Calculated properties

crystal, system, method, remark, electronic energy of the third transition state relative to the separated reactants (Ta-N breaks) [kJ/mol]
the aqueous cleavage of the Ta-N bond of TaO(OH)2-NHTaO(OH)2 (a cluster model of the oxidised surface of a nitride of Ta) by H3PO4, "3 further explicit waters, etchant at 1 mol/L, a path on which the metal first binds the new group", ωB97M-V/SMD//B3LYP-D4, "this method missed its lab check; no saddle was found, so a constrained structure stands in for it; includes the metal's uptake of water; the metal may hold too few waters; forms with a further bridge, which can be much lower, were left out", -193.9